Computed values

## amorphous phase of LaAlO$_{3}$, reaction La-O + HBr → La-Br + H-O of one molecule with one La-O bond, at one 2.79 Å bond picked for a low transition state, with the attacked La bonded to 6 O, and the leaving O to 4 La at angles of 87°, 127° and 130° to the bond, in the product
r²SCAN+rVV10 results
remark: a learned potential made the glass; other bonds change too; the molecule falls apart with no barrier; the attacked bond doesn't fully break
net atomic charge on the attacked La (Bader): 2.10 e
Bader charge q(O) of the leaving atom: -1.39 e
net atomic charge of the molecule's Br from Bader analysis: -0.70 e
net atomic charge of the transferred H from Bader analysis: 0.59 e

## amorphous SiO2 with 4.1 OH per nm², band of the skeletal bend at C bonded to three C and Ru (mixed with the antisymmetric Ru-C stretch of CH bonded to two C and Ru; one mode per cell) at the reacting site before the step O-H* + O-Ru(EtCp)* → (O)2Ru* + EtCpH (earlier: Ru(EtCp)(dmpd) binds at O-H and loses dmpd as Hdmpd; dmpd = 2,4-dimethylpentadienyl), 1.5 nm² cell
DFT (PBEsol) results
remark: not checked against measurements; one small patch, and a learned potential made the glass; rough, from few k-points
I$_{IR}$ per cell (in-plane, x + y): 0.1 km/mol

## adsorbed AlCl₃ on the mixed Al/Ni-terminated (110) surface of NiAl with an ethylcyclopentadienyl (EtCp) precoverage of 3.0 per nm², periodic surface cell of 1.64 square nanometres
rev-vdW-DF2 results
net charge of the adsorbed species by Bader analysis: -0.07 e
ΔWF on adsorption: 0.99 eV
wavenumber of the stiffest harmonic adsorbate mode: 518 cm-1

## ZnBr$_{2}$/SnS$_{2}$ bilayer with CdI$_{2}$-type ZnBr$_{2}$ over SnS$_{2}$, antiparallel, in AbC BaC stacking, stacking listed bottom to top, anions in uppercase, layers strained to a common in-plane lattice constant
DFT-LDA results
remark: not checked against measurements
VB edge position relative to E$_{vac}$ on the upper side: -6.768 eV
conduction-band minimum (CBM) measured from the upper-surface vacuum level: -5.308 eV

## bare Ir(111), ordered monolayer of the alcohol C8H18O (R-OH → RO* + ½ H2, R = octyl), 4.49 molecules per nm², 2 per cell
r²SCAN+rVV10 on rev-vdW-DF2 geometries results
remark: not checked against measurements; a thicker slab probably binds a little more strongly
energy change per molecule on reaction of the gas with the uncoated surface (negative if energy is released): -0.63 eV

## the reaction CH2N(CH)CH2CH2N* → CHN(CH)CH2CH2N* + H* on Co/Si-terminated CoSi2(110)
harmonic transition-state theory on optB88-vdW//rev-vdW-DF2 results
remark: the same calculation in rev-vdW-DF2 missed its lab check on barriers
log₁₀ of the forward rate constant k$_{f}$ (s⁻¹) at 200 °C: 8.5
log₁₀ of the forward rate constant k$_{f}$ (s⁻¹) at 300 °C: 9.4
log₁₀ of the forward rate constant k$_{f}$ (s⁻¹) at 400 °C: 10.1
log10 of the reverse rate constant in s⁻¹ at 300 °C, per site at unit coverages: 7.9

## InAlP$_{2}$ (P-4m2) with S replacing 6.25% of the P atoms, i.e. 1.4×10²¹ S atoms per cm³, ordered alloy, neutral dopants in a periodic supercell, undoped r2SCAN lattice parameters, without SOC
TASK on r²SCAN geometries results
remark: the same calculation in HSE06 missed its lab check; the sampled k-points may miss some valleys
Drude effective mass of the pure host with as many conduction electrons on a homogeneous positive background: 0.455 mₑ
Drude plasma frequency of the pristine host with the same electron concentration and a uniform compensating background: 2.03 eV

## Be on Ta's site in amorphous Ta4N, mean over sites
r2SCAN meta-GGA results
remark: a learned potential made the glass
magnetic moment of the beryllium atom, m(Be): 0 μB
shortest Be–X distance (X = any atom): 1.82 Å